DFT results

Crystal & Symmetry & Case & Theory & Remark & Highest optical phonon frequency at Γ [cm-1] & experimental value \\
\hline
open-framework silicon (Si24) & - & (010) in-plane biaxial strain of +1%, no out-of-plane cell relaxation & LDA & without LO-TO splitting & 520 & unstrained Si (Fd-3m): highest zone-centre phonon 520 cm⁻¹ (Raman scattering) \\
Ta$_5$Re & P4/mmm & - & HSE06 & without LO-TO splitting & 195 & - \\
BeZn$_4$SSe$_4$ & R3m & - & MACE-MPA-0 (machine-learned potential) & without LO-TO splitting & 518 & - \\
LaBrClI & Pm & +2.25% shear strain between [100] and [010] & HSE06 & without LO-TO splitting & 208 & - \\